{"formula": "orthorhombic Sn2GeSi2", "sg": "Imm2", "xc": "MACE-MPA-0 (machine-learned potential)", "bulk modulus K [GPa]": 61}
{"formula": "cubic Co3NiAl4", "sg": "Im-3m", "xc": "MEAM (force field)", "bulk modulus K [GPa]": 166}
{"formula": "tetragonal Ga2SbP", "sg": "P-4m2", "xc": "PET-MAD-S 1.6 (machine-learned potential)", "bulk modulus K [GPa]": 61}
{"formula": "orthorhombic Ti3Co2PtGeSi2", "sg": "Amm2", "xc": "PET-OMat-S (machine-learned potential)", "bulk modulus K [GPa]": 172}
{"formula": "orthorhombic Ti3CoPt2GeSi2", "sg": "Amm2", "xc": "PET-OMat-S (machine-learned potential)", "bulk modulus K [GPa]": 174}
{"formula": "defect chalcopyrite zinc indium selenide", "xc": "DFT (LDA)", "bulk modulus K [GPa]": 39}
{"formula": "Au2SbAsO8", "sg": "C2", "xc": "MACE-MPA-0+D3(BJ) (machine-learned potential)", "remark": "doubtful: it relaxed to a cell whose proportions differ from the given one's by over 8%", "bulk modulus K [GPa]": 20}
{"formula": "orthorhombic AuCuSn8", "sg": "C222", "xc": "DFT (PBE)", "bulk modulus K [GPa]": 52}